First-principles data

formula; symmetry; measured; method; remark; K0 [GPa]
Cs2Pb2IBr5; Cm; -; DFT (PBEsol); -; 17
Zn2AuMg; I-4m2; -; DFT (PBEsol); -; 93
Sc2IrPt3; R-3m; -; hybrid DFT (HSE06); -; 207
W (tungsten); -; bulk modulus = 300 GPa (single crystal, from single-crystal elastic constants); hybrid DFT (HSE06); -; 328
TiCu2MgS4; I-4; -; PET-OMat-S+D3(BJ) (machine-learned potential); -; 81
TaMoS3Te; P2/m; -; rVV10; -; 48
RhPt2Zn; I4/mmm; -; PET-OMat-S (machine-learned potential); -; 200
Pt5Co; Cmmm; -; MEAM (force field); -; 266
LuRbPo2; R-3m; -; LC-ωPBE; -; 29
Ti2GaC; R3m; -; PET-MAD-S 1.6 (machine-learned potential); -; 136
PdPtMgGe; F-43m; -; DFT (PBEsol); -; 145
Cu5AuPt2; I4/mmm; -; EAM (force field); -; 145
NiCu5Pt2Fe2; Pm; -; EAM (force field); -; 147
Mg2Zn3S4O; C2; -; hybrid DFT (HSE06); -; 78
La4PSe2S; I4/mmm; -; DFT (r2SCAN); -; 76
ZnCdMgSe3; P63mc; -; MACE-MPA-0 (machine-learned potential); -; 46
ordered Cs0.5Rb1.5PdSe2; Cm; -; SevenNet-l3i5+D3(BJ) (machine-learned potential); -; 29
BeRbF3; P212121; -; SevenNet-0 (machine-learned potential); -; 19
AlRuBa2O6; Fm-3m; -; MACE-MPA-0 (machine-learned potential); not the ground state; 148
ZnTeO3 (zinc tellurite); Pnma; -; DFT (PBEsol); -; 104
xenotime-type scandium arsenate; -; -; hybrid DFT (HSE06); -; 160
AlGaTe5; I-4; -; DFT (r2SCAN); -; 19
Ni4Sc8ZnLi3; I4/mmm; -; PET-OMat-S (machine-learned potential); -; 57
Y6Zn3SiGe2; C2/m; -; DFT (PBEsol); -; 74